Calculated properties

Calculations on the reaction Ru(hfac)2(CO)2* → Ru(hfac)(CO)2* + hfac* on Ru(0001) precovered with 3.8 NH per nm² (1.59 nm² cell, hfac: hexafluoroacetylacetonate) with harmonic transition-state theory on optB88-vdW//rev-vdW-DF2 (remark: the same calculation in rev-vdW-DF2 missed its lab check on clean surfaces' barriers; any barrier to entering the layer is left out; DFT didn't follow the whole path; may be too fast, as any rise to the separated fragments isn't counted) yield a log10 of the reaction probability per collision from the gas (300 °C, if the layer doesn't block it) of 0.0. With binary-encounter-Bethe (BEB) theory on G0W0 levels//ωB97X-D3(BJ), we obtain for gaseous SbBr3 (name: antimony tribromide) (remark: not checked against measurements) a total electron-impact ionization cross section at 100 eV of 15.9 Å², a total electron-impact ionization cross section at 200 eV of 11.7 Å², a total electron-impact ionization cross section at 500 eV of 6.43 Å² and a total electron-impact ionization cross section at 1000 eV of 3.79 Å². With r²SCAN+rVV10 on rescaled rev-vdW-DF2 geometries, we obtain for subsurface F interstitial at the Si-terminated PtSi(011) surface (axes b < a < c, the most weakly bound atom of an adsorbed layer of 10.1 F atoms/nm² (8 per cell), with the others left on the surface, most stable site 2.37 to 4.73 Å deep) (remark: the same calculation in rev-vdW-DF2 missed its lab check on pure metals; the layer reconstructs the surface, and other reconstructions may be lower; metastable, as a structure with a displaced host atom lies lower; reference state: metastable, as a structure with a displaced host atom lies lower) an energy relative to F on the surface of 3.95 eV. Calculations on the ZrHCl₃* → ZrCl₃* + H* step on Al-terminated D0₂₃-ZrAl₃(110) with harmonic transition-state theory on RPBE//rev-vdW-DF2 yield a log10 of the forward rate constant in s⁻¹ (200 °C) of 7.5, a log10 of the forward rate constant in s⁻¹ (300 °C) of 8.6, a log10 of the forward rate constant in s⁻¹ (400 °C) of 9.4 and a log10 of the backward rate constant in s⁻¹ (300 °C, per site at unit coverages) of 12.1. Calculations on the reaction Ti-O + H2 → Ti-H + H-O of one molecule with one Ti-O bond in amorphous SrTiO3 (at one 1.84 Å bond picked for a low product, with the attacked Ti bonded to 5 O, and the leaving O to 1 Ti and 4 Sr at angles of 89°, 95°, 105° and 159° to the bond) with r²SCAN on r²SCAN+rVV10 geometries (remark: barely checked against measurements; a learned potential made the glass; other bonds change too; probably about 0.2 eV too low, to judge by coupled cluster on molecules; the search is unsure in glasses with a metal; reducing the cations instead may be far more favourable; the attacked bond doesn't fully break) yield a transition-state energy (relative to the free gas and the empty glass) of 1.31 eV. Calculations on Hf on Al's site next to Zn on Al's site in alpha-Al2O3 [R-3c] (charge +1, spin 1/2, about C1 symmetry, nucleus: O with 2 Al at 1.86 to 1.88 Å, 1 Hf at 2.09 Å and 1 Zn at 2.12 Å, 3.99 Å from the atom with the most spin) with PBEsol on HSE06 geometries (remark: HSE06, which gave the structure, may spread the hole too far) yield an isotropic ¹⁷O hyperfine coupling a of -14.3 MHz, an axial ¹⁷O hyperfine coupling b (A∥ = a + 2b) of -17.7 MHz, a quadrupole coupling eQVzz/h of ¹⁷O of 2.81 MHz and a net spin on the atom (in its Voronoi cell) of 0.110 electrons. With r²SCAN+rVV10//rev-vdW-DF2, we obtain for Rh(acac)(cod) adsorbed on Rh(100) (acac: acetylacetonate, cod: 1,5-cyclooctadiene) (remark: the same calculation in rev-vdW-DF2 missed its lab check; some starts fell apart, so it may be short-lived) an adsorption energy (negative if bound) of -4.00 eV and a formation energy (against Rh(s), CH4(g), H2O(g) and H2(g)) of 11.15 eV. Calculations on the N(O)-Zn(Ga) associate in beta-Ga₂O₃ [#12] (charge +3, spin 1/2, on the Ga site with 4 O at a mean 1.84 Å and the O site with 3 Ga at a mean 1.91 Å, about Cs symmetry, nucleus: O with 1 N at 1.36 Å and 2 Ga at 1.97 to 2.25 Å, 1.36 Å from the atom with the most spin, mean of 2 alike) with hybrid DFT (HSE06) yield an isotropic ¹⁷O hyperfine coupling a of -13.6 MHz, an axial ¹⁷O hyperfine coupling b (A∥ = a + 2b) of -22.4 MHz, a quadrupole coupling eQVzz/h of ¹⁷O of -11.7 MHz, a field-gradient asymmetry η of 0.77, a net spin on the atom (in its Voronoi cell) of 0.116 electrons and a net s spin on the atom (in its PAW sphere) of 0.002 electrons. With r²SCAN+rVV10 on rescaled rev-vdW-DF2 geometries, we obtain for interstitial fluorine just below the copper (100) surface (1.7 F atoms/nm², most stable site 2.15 to 4.3 Å deep) (remark: the same calculation in rev-vdW-DF2 missed its lab check on pure metals; reference state: has an imaginary mode, so a lower structure may lie near) an energy relative to F on the surface of 3.32 eV. With r²SCAN+rVV10, we obtain for Ruddlesden-Popper Ba5Ti4O13 (stress-free, space group Fmm2, the ideal Ruddlesden-Popper cell's axes a ≤ b) (remark: not checked against measurements; the cell is polar, so this may be a frozen ferroelectric's response) an ionic polarization from formal charges of 17.4 μC/cm². Calculations on interstitial C at the Σ7 (321)[-111] symmetric tilt grain boundary in bcc W (one C atom per 0.38 nm² of boundary, pulled along its normal at 0 K with the lateral lattice held, 60-site bicrystal 5.5 Å across at its narrowest with boundaries 13 Å apart, strain counted from the clean bicrystal's length, tension positive) with DFT (PBEsol) yield a normal stress (at 13.5% strain) of 28.9 GPa and a normal stress (at 15% strain) of 30.1 GPa. Calculations on the band of the symmetric N-C stretch of CH3 bonded to N (one mode per cell) at the reacting site before the step NMe2* → NMe* + CH3* (earlier: NMe2 is adsorbed alone) on clean Mo(110) (1.1 nm² cell) with rev-vdW-DF2 (remark: such values missed their lab check in r2SCAN+rVV10) yield a harmonic wavenumber of 893 cm-1. Calculations on the reaction O-H* + Si(OEt)4 + MeNH2 → O-Si(OEt)3* + EtOH + MeNH2 (first ligand exchange) on α-cristobalite SiO2(101) with 4.9 single silanols per nm² (1.63 nm² cell) with r²SCAN+rVV10 yield a change in the cell's outward dipole (after the step, with any gaseous product gone, from the surface before the step) of 0.69 e Å. With r²SCAN+rVV10 on rescaled rev-vdW-DF2 geometries, we obtain for Ir substituting for one Si atom in the top layer of the Co/Si-terminated CoSi(100) surface (remark: the same calculation in rev-vdW-DF2 missed its lab check on pure metals; the slab may have a lower magnetic state; the clean slab may be magnetic) a substitution energy (Ir taken from solid Ir, Si returned to solid Si) of 2.16 eV. With DFT (r2SCAN), we obtain for a Zn atom (bonded to 4 O; 3.94 Å from the defect) at an O vacancy holding two H (charge +2; as one H on metal and a hydroxyl; the missing O was bonded to 2 In and 1 Zn; nearest metals Zn at 1.9 Å, In at 2.3 Å, In at 2.5 Å, Zn at 2.7 Å and In at 3.4 Å) in amorphous In-Zn-O with In:Zn = 5:1 (remark: such values missed their lab check; a learned potential made the glass; the sign means little, as η is near 1) a quadrupole coupling C_Q of ⁶⁷Zn of 22.9 MHz and a field-gradient asymmetry η of 0.91. Calculations on an O atom (bonded to 2 In and 1 Ga; 3.56 Å from the defect) at an O vacancy holding one H (charge -1; as H on metal; the missing O was bonded to 1 In and 3 Zn; nearest metals Zn at 1.7 Å, Zn at 1.9 Å, In at 2.0 Å, Zn at 2.1 Å and Zn at 3.3 Å) in amorphous In-Ga-Zn oxide (In:Ga:Zn = 3:1:2) with DFT (r2SCAN) (remark: such values missed their lab check; a learned potential made the glass; it may ionize in a larger cell; metals trap two of the electrons, and in HSE06 such forms are almost never as stable as charge +1) yield a quadrupole coupling C_Q of ¹⁷O of 5.08 MHz and a field-gradient asymmetry η of 0.84. Calculations on (Bi, Na) co-doped SrTiO₃ perovskite (1 Bi and 1 Na on Sr sites per 8 f.u.) (lowest arrangement found, stress-free, space group P1, pseudocubic axes a ≤ b ≤ c, single domain at 0 K and fixed strain) with r²SCAN+rVV10 with PBEsol's Born charges and ε∞ (remark: this method missed its lab check; functionals give different space groups; the cell is polar, so this may be a frozen ferroelectric's response; omits the quantum motion that keeps real SrTiO3 non-polar) yield a permittivity between fields of ±1 MV/cm (along b) of 274, a polarization induced by 1 MV/cm (along b, in the stiffer sense) of 22.52 μC/cm² and an energy density stored at 1 MV/cm (along b, in the stiffer sense) of 7.43 J/cm³. With hybrid DFT (HSE06), we obtain for the F(O)-N(O) associate in monoclinic O₂Zr (charge -1, spin 1/2, on the O site with 4 Zr at a mean 2.21 Å and the O site with 3 Zr at a mean 2.09 Å, about C1 symmetry, nucleus: O with 4 Zr at 2.14 to 2.27 Å, 3.87 Å from the atom with the most spin) an isotropic ¹⁷O hyperfine coupling a of -0.85 MHz, an axial ¹⁷O hyperfine coupling b (A∥ = a + 2b) of -3.34 MHz, a quadrupole coupling eQVzz/h of ¹⁷O of -0.70 MHz, a field-gradient asymmetry η of 0.27, a net spin on the atom (in its Voronoi cell) of 0.036 electrons and a net p spin on the atom (in its PAW sphere) of 0.011 electrons. Calculations on the Sr(Hf)-W(Hf) associate in baddeleyite-type HfO₂ (charge -2, spin 1, about C1 symmetry, nucleus: Sr with 7 O at 2.27 to 2.47 Å, part of the defect, 3.34 Å from the atom with the most spin) with PBEsol on HSE06 geometries yield a quadrupole coupling eQVzz/h of ⁸⁷Sr of 47.7 MHz and a net spin on the atom (in its Voronoi cell) of 0.002 electrons. With DFT (r2SCAN), we obtain for an In atom (bonded to 6 O at 2.12 to 2.19 Å) in amorphous In-Ga-O with In:Ga = 3:1 (defect-free, quenched sample 8) (remark: such values missed their lab check, which had only other elements; a learned potential made the glass; the sign means little, as η is near 1) a quadrupole coupling C_Q of ¹¹⁵In of 85 MHz and a field-gradient asymmetry η of 0.94. With HSE06 on r²SCAN geometries, we obtain for an O atom (bonded to 2 In and 1 Ga; 3.56 Å from the defect) at interstitial H (charge +1; as a hydroxyl; nearest metals Ga at 2.4 Å, Ga at 2.4 Å, Zn at 2.6 Å, Zn at 2.7 Å and In at 2.8 Å) in amorphous 1:2:1 indium-gallium-zinc oxide (remark: such values missed their lab check; a learned potential made the glass) a quadrupole coupling C_Q of ¹⁷O of 5.36 MHz. With r²SCAN+rVV10, we obtain for the reaction Hf(acnac)* + 3 F* → Hf vacancy + HfF3(acnac)(g) (acnac = 4-iminopent-2-en-2-olate) at a top Hf atom (originally bonded to 6 F; already out on the surface, 6.3 Å from its lattice site) on fluorinated monoclinic HfO2(-111), with 18.3 F per nm² (in a rebuilt form of the surface, 1.31 nm² cell) (remark: not checked against measurements; the surface has many rebuilt forms, and lower ones may exist; the surface is metastable, as it has a lower form) a desorption energy of the etch product of 3.21 eV. Calculations on SiHI2 adsorbed on Si-terminated tetragonal WSi2(112) precovered with 6.4 CH per nm² (1.24 nm² cell) with rev-vdW-DF2 (remark: the surface itself rearranges; the layer rearranges into a higher form than its reference, and a lower one may exist) yield a net Bader charge on the adsorbate of -0.24 e, a work function change on adsorption of 0.46 eV and a highest harmonic wavenumber of the adsorbate of 2115 cm-1. Calculations on monoclinic HfO₂ (P21/c) alloyed with Ba and Ta at 6.25% and 12.5% of the metal sites, respectively (stress-free, one quasi-random Hf26Ta4Ba2O64 cell) with DFT (PBEsol) (remark: not checked against measurements) yield a mean optical permittivity of 5.08. Calculations on a Zn atom (with a share of the trapped electrons; neighbours O at 1.97, 2.03 and 2.11 Å; nearest metal In at 2.71 Å; 2.46 Å from the defect) at an O vacancy holding one H (charge -1; as H on metal; the missing O was bonded to 1 Ga and 3 Zn; nearest metals Zn at 1.7 Å, Ga at 2.1 Å, Zn at 2.5 Å, Zn at 2.8 Å and In at 2.8 Å) in amorphous 2:1:2 indium-gallium-zinc oxide with r²SCAN ΔSCF (remark: not checked against measurements; a learned potential made the glass; it may ionize in a larger cell; metals trap two of the electrons, and in HSE06 such forms are almost never as stable as charge +1; without the cell's charged background, about 0.2 eV higher per unit of positive charge) yield a core-level Zn 2p binding-energy shift (relative to its element's mean in the defect-free film) of 0.23 eV. With ωB97M-V/C-PCM//B3LYP-D4, we obtain for the wet-etch step in which aqueous F⁻ breaks the Si-O bond of the SiO₂ cluster model SiF₃-OSiH₃ (4 further explicit waters, etchant at 1 mol/L, an alternative to the lowest path found, associative path) (remark: this method missed its lab check; rough, as a constrained structure stands in for a saddle) a Gibbs energy barrier at 25 °C (largest rise from the reactants or any minimum reached first) of 35.2 kJ/mol. With r²SCAN + T-matrix and Boltzmann transport, we obtain for a H(Se) center in SeZn (charge +1, H relaxed off the site, no free-carrier scattering, 1e20 defects/cm³) (remark: this method missed its lab check on dopants that give free carriers) a lattice thermal conductivity at 300 K (with only the defect's mass change) of 16.2 W/(m K). Calculations on interstitial Ru in Al7BN8 [Cm] (an ordered alloy) with DD-RSH-CAM (remark: a lower state may be missing; less sure for a partly filled d or f shell; the carriers may be the host's own; a charge may not be stable; this method missed its lab check) yield a transition level above valence band (-1/-2) of 5.36 eV and a transition level below conduction band (-1/-2) of 0.54 eV. Calculations on HfO₂:Gd (6.25 cat%) in the monoclinic P21/c phase with compensating V_O on 1.56% of sites (clamped to the polar phase's (001) plane at -2% biaxial strain, in its own lowest orientation, one quasi-random Hf30Gd2O63 cell) with r²SCAN+rVV10 (remark: not checked against measurements) yield an energy relative to the polar Pca21 film of -12.0 meV per formula unit. With r²SCAN on HSE06 geometries, we obtain for the Mn(Ga)-Beᵢ associate in GaN (charge +2, spin 2, about Cs symmetry, nucleus: Ga with 4 N at 1.94 to 1.95 Å, 3.18 Å from the atom with the most spin, mean of 2 alike) a quadrupole coupling eQVzz/h of ⁶⁹Ga of 3.60 MHz and a net spin on the atom (in its Voronoi cell) of 0.011 electrons. Calculations on the Zn(Ga)-Hᵢ associate in CuAu-I ordered In₀.₅Ga₀.₅As (In and Ga in alternate (001) planes (the real alloy is mostly random), charge 0, Cs symmetry, local vibrational mode: the highest of 3, mainly a stretch of As-H) with DFT (r2SCAN) (remark: the neighbours' giving way would lower it by roughly 1%) yield an anharmonic fundamental wavenumber (along this mode alone) of 2040 cm-1, an anharmonic first-overtone wavenumber of 4038 cm-1, an anharmonic fundamental wavenumber (with D in place of H) of 1462 cm-1, an anharmonic H/D wavenumber ratio of 1.395 and an anharmonic change of the wavenumber (from the harmonic one) of -3.1 %. With RPBE ΔSCF on r²SCAN+rVV10 geometries, we obtain for a C atom (bonded to H and 2 C, and to 2 Ru of the surface) of intact adsorbed CoCp2 on bare RuAl(110) (coverage 1.00 per nm²) (remark: its lab check passed, but had no case like this; partly dissociated, with a bond stretched by over 18%; may be in another magnetic state; at best metastable, as a reacted form is lower) a core-level C 1s binding energy (from the Fermi level, calibrated to one measured line) of 284.78 eV.